(001)-oriented ferroelectric KNbO3 film (P4mm) sandwiched between short-circuited rhodium-terminated RhAl(001) electrodes, 17 cation layers, NbO2-terminated, CsCl-type RhAl strained to match the film, abrupt interfaces, single domain
functional: RPBE on r2SCAN+rVV10 geometries
remark: the same calculation in HSE06 missed its lab check; the electrode is strained by up to 5.6%; sensitive to the k-mesh; carriers spilled into the film in r2SCAN+rVV10, so barriers and fields reflect a pinned band edge, not the interface
Φ_n (P pointing away from the interface): -0.12 eV
Φ_n (P pointing toward the interface): -0.46 eV
hole injection barrier at the electrode from which the polarization points away: 1.76 eV
E_F − E_V at the interface that the polarisation points towards: 2.10 eV

pair of neutral Pd and Os atoms in vacuum, CM-frame energies, classical scattering off the repulsive wall of the lowest electronic state found
functional: scalar-relativistic MP2
remark: not checked against measurements; less sure, as one determinant describes the pair poorly
momentum-transport cross section for collisions at 100 eV: 4.97 Å²

gas-phase dissociative ionization e⁻ + HfEt(NMe2)2 → Hf(NMe2)2⁺ + C2H5 + 2 e⁻
functional: B2GP-PLYP-D3(BJ)//ωB97X-D3(BJ)
remark: not checked against measurements
thermochemical threshold at 0 K: 8.40 eV

asymmetric Σ3 (110)/(114) [1-10] tilt boundary in diamond-cubic silicon
functional: r2SCAN
remark: may depend on the cell's size
d_min(Si-Si): 2.30 Å